Calculations on monoclinic CsBiN in C2/m with PET-OMat-S (machine-learned potential) (remark: doubtful: it relaxed to a cell whose proportions differ from the given one's by over 8%; without LO-TO splitting) yield a highest zone-center phonon of 2065 cm-1.
Calculations on MoRu2Co in P-6m2 with PBEsol (remark: without LO-TO splitting) yield a highest zone-center phonon of 264 cm-1.
With PET-MAD-S 1.6 (machine-learned potential), we obtain for TiTa2Ru4Al in R-3m (remark: without LO-TO splitting) a highest zone-center phonon of 272 cm-1.
Calculations on rhombohedral Cd₃Zn₂Se₂Te₃ in R3m with PBEsol (remark: without LO-TO splitting) yield a highest zone-center phonon of 217 cm-1.